Calculated properties

Calculations on an O atom (bonded to H and O, and to Ti of the surface) of intact adsorbed H2O2 on TiO₂(001) (anatase, hydroxylated, terminal OH at 4.7 nm⁻²) (adsorption density 0.78 nm⁻²) with r2SCAN ΔSCF on r2SCAN+rVV10 geometries (remark: not checked against measurements; the real surface's full reconstruction is left out) yield an initial-state effect on the oxygen 1s binding-energy shift with respect to O bound to H and O in gas-phase H₂O₂ of 1.64 eV.
With DFT (r2SCAN), we obtain for Al on B's site next to C on B's site in h-BN (P63/mmc) (at the measured lattice, charge -1) (remark: such values missed their lab check) an initial-state ΔBE(N 1s) vs. defect-free crystal (single atom at r = 1.0 Å from defect center) of -0.52 eV, an initial-state ΔBE(N 1s) vs. defect-free crystal (single atom at r = 1.8 Å from defect center) of -2.06 eV, an initial-state ΔBE(N 1s) vs. defect-free crystal (single atom at r = 2.2 Å from defect center) of 0.77 eV, an initial-state ΔBE(N 1s) vs. defect-free crystal (single atom at r = 2.3 Å from defect center) of -2.20 eV, an initial-state ΔBE(N 1s) vs. defect-free crystal (single atom at r = 3.0 Å from defect center) of 0.84 eV and an initial-state ΔBE(N 1s) vs. defect-free crystal (single atom at r = 3.3 Å from defect center) of -1.50 eV.
Calculations on W(CO)₆ on the (0001) surface of θ-TaN with a full NH layer in the positions of the next N (undissociated, 1.12 molecules/nm²) with r2SCAN+rVV10 (remark: an idealized termination) yield a surface deformation energy of 0.00 eV, a ΔE_def of the adsorbate of 0.02 eV, an interaction energy of adsorbate and substrate frozen in their adsorbed geometries of -0.47 eV and a dispersion component of the adsorption energy from the nonlocal correlation functional of -0.40 eV.
Calculations on gas-phase ligand exchange between SnH₂Cl₂ and SiH₄ to form SnH₃Cl and SiH₃Cl with ωB97X-D3(BJ) yield an internuclear separation of the reacting Sn–Cl bond in the first reactant of 2.31 angstrom, a Mayer bond order (MBO) of the reactive Sn–Cl bond in the first reactant of 0.98, a first reactant's Hirshfeld charge on tin of 0.52 e, a length of the reacting Si–H bond in the second reactant of 1.48 angstrom, a Mayer bond order (MBO) of the reactive Si–H bond in the second reactant of 0.96 and a Hirshfeld partial charge on the Si atom of the second reactant of 0.29 e.